intermetallic SrCu₂Ga₃ (No. 191) by HSEsol → average DOS within approximately ±0.2 eV of the Fermi level 0.268 states/eV per atom
cesium aluminum silicide (CsAlSi) (No. 187) by PBEsol → polycrystalline shear modulus in the Voigt-Reuss-Hill approximation 21.29 GPa, polycrystalline Young's modulus (Hill) 52.39 GPa, elastic constant C11 91.92 GPa, elastic constant C12 31.03 GPa, elastic constant C13 4.60 GPa, elastic constant C33 50.09 GPa
Y2VAsO8 (I-4m2) by PBEsol → total (electronic + ionic) dielectric constant 10.6
hafnium gallium carbide (Hf₂GaC) (No. 166) by r²SCAN+SOC → average DOS within approximately ±0.2 eV of the Fermi level 0.262 states/eV per atom, avg. Fermi velocity v_F 6.680 10⁵ m/s
sodium lithium tantalum sulfide (Na₂LiTaS₄) (No. 111), ε_[100] = +1%, uniaxial by TPSSh → calculated smallest direct gap 4.154 eV
VNb (Imma) by PBEsol+DMFT → largest paramagnetic-state d-shell local moment at long times 0.477 Bohr magnetons, maximum equal-time d-shell moment 1.959 Bohr magnetons, quasiparticle mass renormalization 1.330
scandium copper oxide (Sc₂CuO₄) (No. 130) by HISS (remark: not the ground state) → highest spin magnetic moment among all atomic sites 0.701 Bohr magnetons
Zr2P2S (I4/mmm) by rSCAN → E_f -1.12 eV atom⁻¹
lanthanum palladium oxide (La₂Pd₂O₅) (No. 84), [001], [110] shear strain component = +4.5% by r²SCAN → mean nearest-neighbour distance 2.140 Å, minimum distance from O to its nearest neighbors 2.023 Å, d_max from O to its first coordination shell 2.382 Å
copper silicide (Cu₃Si₂) (No. 12) by PBEsol → volume 12.3 Å³ per atom
beryllium cadmium telluride (BeCd₂Te₃) (No. 156), (0001)-plane biaxial strain: +1.2% by PBEsol+D3(BJ) → energy relative to the unstrained structure 1.867 meV/atom, ⟨σ_∥⟩ (tension positive) 0.932 GPa
KHI₂ (No. 140), +3% biaxial strain parallel to (001), zero out-of-plane strain by PET-OMat-S (machine-learned potential) → energy relative to the unstrained structure 5.351 meV/atom, ⟨σ_∥⟩ (tension positive) 0.702 GPa
ordered Cd₀.₅Hg₀.₂₅Zn₀.₂₅Se (No. 160) by r²SCAN (remark: doubtful) → isotropic average of the lattice thermal conductivity tensor at 300 K 1.493 W/m-K, phonon thermal conductivity along the c-axis at 300 K 0.933 W/m-K, Tr(κ_L)/3 at 300 K with zero isotopic mass variance 1.509 W/m-K
TiTa₂Si₂C₅ (No. 156), (112̄0)-plane biaxial strain: -4.5% by WC → average DOS within approximately ±0.2 eV of the Fermi level 0.242 states/eV per atom
rubidium indium bromide (Rb₂InBr₅) (No. 123) by SOGGA11 → average ε_∞ 2.438, direction-averaged n(0) 1.562
HfTaSi2C4 (P3m1) by r²SCAN → calculated electronic band gap 0.00 eV
Cd5OSe4 (I-4m2) by HSE06 → lowest Γ-point phonon frequency excluding acoustic modes (imaginary reported as negative) 32.59 cm⁻¹
intermetallic EuCu₂Sn₂ (No. 12) by r²SCAN+SOC → average DOS within approximately ±0.2 eV of the Fermi level 0.968 states/eV per atom, highest spin magnetic moment among all atomic sites 6.444 Bohr magnetons, max. abs. orbital moment on a single atom 0.375 Bohr magnetons
Cd2SnSiP4 (I-4) by PBEsol → E_f -0.15 eV atom⁻¹
ordered Ba₀.₅Ca₀.₅Mo₂O₄ (No. 38) by v2-sregTM → calculated electronic band gap 0.00 eV
intermetallic PtMn (No. 123), ε_[001] = -1.6%, uniaxial by r²SCAN → D_calc 14.08 g/cm3, mean nearest-neighbour distance 2.708 Å, minimum distance from Pt to its nearest neighbors 2.708 Å, d_max from Pt to its first coordination shell 2.861 Å, avg. transverse strain ε_T 0.706 %
ordered Sc₀.₂₅In₀.₂₅Al₀.₅N (No. 115), (100)-plane biaxial strain: -1.2% by PBEsol (remark: without LO-TO splitting) → highest-frequency Γ mode without LO–TO splitting 742 cm⁻¹
ZnCd5O6 (R32) by PET-OMat-S (machine-learned potential) (remark: doubtful: the cell and its end members may not have kept one structure) → ΔH_mix relative to CdO (P63/mmc) and ZnO (P63/mmc) 19.25 meV/atom
Sr₂Ca₂Mg₂P₂BiSb (No. 8) by CAM-B3LYP+SOC → calculated electronic band gap 3.64 eV